Calculated properties

With r²SCAN, we obtain for a (111) slab of ZrCoIrIn (space group F-43m) (top layer half a layer of Co, then In and, on the other side, top layer half a layer of Co, then Zr) an average surface energy of the two slab faces of 1.99 J m⁻² and a half the trace of the mean surface stress tensor (tensile positive) of 2.1 N/m.
With r²SCAN, we obtain for a (1 1 0) slab of TmNi4In intermetallic (space group F-43m) (terminated by TmNi2In over 2 Ni and, on the other side, terminated by 2 Ni over TmNi2In) an average surface energy of the two slab faces of 1.86 J m⁻² and a half the trace of the mean surface stress tensor (tensile positive) of 1.5 N/m.
Calculations on a (103) slab of Ag$_4$Cu$_3$F$_{10}$ (space group I4/mmm) (top layer CuF, then F and Ag and, on the other side, top layer F, then Ag) with r²SCAN yield an average surface energy of the two slab faces of 0.44 J m⁻² and a half the trace of the mean surface stress tensor (tensile positive) of 0.0 N/m.
With r²SCAN, we obtain for a (001) slab of CoMn$_4$O$_8$ (space group C2/m) (top layer 4 O, then CoMn$_3$ and, on the other side, top layer Mn, then 4 O) an average surface energy of the two slab faces of 0.89 J m⁻² and a half the trace of the mean surface stress tensor (tensile positive) of 0.7 N/m.
With r²SCAN, we obtain for a (001) slab of Zr$_2$NbZn (space group P4/mmm) (top layer Zn, then Zr and, on the other side, top layer Zr, then Nb) an average surface energy of the two slab faces of 1.57 J m⁻² and a half the trace of the mean surface stress tensor (tensile positive) of 1.1 N/m.
With r²SCAN, we obtain for the (001) surface of YCoC (space group P42/mmc) (ending in Y over CoC and, on the other side, ending in CoC over Y) an average surface energy of the two slab faces of 2.24 J m⁻² and a half the trace of the mean surface stress tensor (tensile positive) of 0.6 N/m.
Calculations on a (10-10) slab of alpha-Si$_3$N$_4$ (top layer 2 Si, then N and, on the other side, top layer Si, then Si and 2 N) with r²SCAN yield an average surface energy of the two slab faces of 2.86 J m⁻² and a half the trace of the mean surface stress tensor (tensile positive) of -1.6 N/m. Experiment gives Si3N4 (phase not stated) a mean surface energy of 1.8 J/m² (powder, clean, not oxidised).
With r²SCAN, we obtain for the (111) surface of ScNi2In (space group Fm-3m) (ending in Ni over In and, on the other side, ending in Sc over Ni) an average surface energy of the two slab faces of 1.68 J m⁻² and a half the trace of the mean surface stress tensor (tensile positive) of 1.5 N/m.